Q: What does DFT-LDA give for Cd substituting for Hf in cotunnite HfO2 in Pnma (1 in 8)?
A: The total magnetic moment per cell is 1.996 μ_B and the maximum atom-resolved spin moment is 0.299 μ_B.

Q: What does HSE06 hybrid DFT give for a Co_Nb center in hexagonal NbAu2 in P6/mmm (substituted fraction x = 1/9) (remark: doubtful)?
A: The total magnetic moment per cell is 1.899 μ_B.

Task: estimate the r2SCAN meta-GGA result for W substituting for Sn in Sn6SiO8 in I-4m2 (1 in 12) (remark: doubtful: the moment doesn't fit the electron count, so bands are partly filled on this k-mesh).
Answer: total magnetic moment per cell 3.111 μ_B and maximum atom-resolved spin moment 1.221 μ_B

Task: estimate the DFT (PBEsol) result for a Mo_La center in fergusonite LaNbO4 (substituted fraction x = 1/4).
Answer: total magnetic moment per cell 3 μ_B

Q: What does AM05 give for a Te_Ge⁰ center in orthorhombic CoGeTe in Pbca (supercell of 24 atoms) (remark: doubtful)?
A: The total magnetic moment per cell is 0.333 μ_B and the maximum atom-resolved spin moment is 0.101 μ_B.

Task: estimate the r²SCAN+D3(BJ) result for a Va_F⁰ center in trigonal NaSrRhF6 in P312 (supercell of 27 atoms).
Answer: total magnetic moment per cell 1 μ_B and maximum atom-resolved spin moment 0.666 μ_B

Q: What does r2SCAN meta-GGA give for a Co_Cu center (site 2 of 2) in monoclinic Cu2NiSnO4 in P2/m (25% Co doping)?
A: The total magnetic moment per cell is 6 μ_B and the maximum atom-resolved spin moment is 1.918 μ_B.

Task: estimate the HLE17 result for a Sc_Sr⁰ center in monoclinic Sr2ScRuO6 in C2/m (supercell of 30 atoms) (remark: not the ground state).
Answer: total magnetic moment per cell 8 μ_B and maximum atom-resolved spin moment 1.885 μ_B